First-principles data

Aluminum substituting for silicon complexed with a carbon monovacancy in 4H-silicon carbide (P63mc) (hexagonal (h) Si site and quasicubic (k) C site, spin moment 0 μB (q = -1) and 1 μB (q = -2), metastable at q = -1) was studied in DD-r2SCAN (remark: the spin is unsure), where its generalized coordinate change ΔQ, charge states -1/-2 equals 1.91 amu^½ Å and its ΔR_max between charge states -1 and -2 equals 0.23 Å.
Within r2SCAN meta-GGA, interstitial Ni in monoclinic HfO2 (P21/c) (net spin 1 μB at charge +3 and 0 μB at charge +2) is found to have a generalized coordinate change ΔQ, charge states +3/+2 of 2.59 amu^½ Å and a ΔR_max between charge states +3 and +2 of 0.24 Å.
Hf on Al's site next to interstitial H in α-Al2O3 (R-3c) (net spin 0 μB at charge +2 and 1 μB at charge +1, in a metastable form at charge +2) was studied in HISS (remark: one charge is never the lowest (negative U); the pair isn't bound at some charges), where its generalized coordinate change ΔQ, charge states +2/+1 equals 2.29 amu^½ Å and its ΔR_max between charge states +2 and +1 equals 1.12 Å.